Simulation summary

At the HSE06 hybrid DFT level, an In-vacancy complex (Va_Ge–In_Ge) in diamond-cubic Ge (at the measured lattice, charge 0, spin 1/2, about C2h symmetry, nucleus: In with 6 Ge at 2.87 to 2.90 Å, part of the defect, 2.87 Å from the atom with the most spin) (remark: probably depends on the cell's size; sensitive to the k-mesh) shows a net spin on the atom (in its Voronoi cell) of -0.004 electrons, a net s spin on the atom (in its PAW sphere) of -0.009 electrons, a net p spin on the atom (in its PAW sphere) of -0.021 electrons and a net d spin on the atom (in its PAW sphere) of 0.031 electrons.
According to HSE06 on r²SCAN geometries, an O atom (bonded to 2 In, 1 Ga and 1 Zn; 2.74 Å from the defect) at interstitial H (charge -1; as H on metal; nearest metals Ga at 1.8 Å, In at 1.9 Å, Ga at 2.6 Å, In at 2.8 Å and Zn at 3.5 Å) in amorphous InGaZnO4 (cooled at 3 K/ps) (remark: such values missed their lab check; a learned potential made the glass; usually not the lowest form at this charge; includes a lasting rearrangement of the glass) has a quadrupole coupling C_Q of ¹⁷O of -2.65 MHz.